First-principles data

BeMnTe2 (I-42d) / HSE06 (remark: doubtful: it includes the strain energy of another functional's geometry) / formation energy: -0.58 eV per atom